Simulation summary

| crystal | space group | system | theory | remark | ω_max(Γ) [cm⁻¹] |
|---|---|---|---|---|---|
| rhombohedral Pb4SnSTe4 | R-3m | +2% biaxial strain in the (10-10) plane | PBEsol | without LO-TO splitting | 179 |
| NiAs-type NbS | - | -3% biaxial strain in the (10-10) plane | PBEsol | without LO-TO splitting | 420 |
| orthorhombic TaTiMo2P4 | Pmm2 | - | PBEsol | without LO-TO splitting | 426 |
| cubic PtPd6Ag | Fm-3m | - | EAM (force field) | without LO-TO splitting | 223 |
| Ti2GaSb3 | P-4m2 | on the lattice of Zr2GaSb3 | r2SCAN | without LO-TO splitting | 192 |
| CuAlSe2 | P42/m | - | PBEsol | without LO-TO splitting | 426 |
| Ca2GdO3 | P-3m1 | - | r2SCAN | not the ground state; without LO-TO splitting | 455 |
| chalcopyrite AgTlSe2 | - | -2.25% biaxial strain in the (100) plane | r2SCAN | without LO-TO splitting | 177 |
| CsCo2P2 | I4/mmm | -0.8% uniaxial strain along [001] | r2SCAN | without LO-TO splitting | 391 |
| orthorhombic TaMoIr2 | Cmmm | - | PET-OMAD-S (machine-learned potential) | without LO-TO splitting | 214 |
| rhombohedral CaZrO3 | R-3 | - | r2SCAN | without LO-TO splitting | 654 |
| triclinic AlSeCl7 | P1 | - | rVV10 | without LO-TO splitting | 506 |
| KBrF2 | R-3m | - | PET-MAD-S 1.6 (machine-learned potential) | without LO-TO splitting | 473 |
| orthorhombic Zr3SiSe | Cmcm | +1.6% biaxial strain in the (001) plane | MACE-MPA-0 (machine-learned potential) | without LO-TO splitting | 319 |
| trigonal ScPd2ZnGa2 | P-3m1 | - | PET-OMat-S (machine-learned potential) | without LO-TO splitting | 232 |
| monoclinic ordered CdSe0.25Te0.75 | Pm | -1.5% biaxial strain in the (001) plane, other dimensions held | PBEsol | without LO-TO splitting | 185 |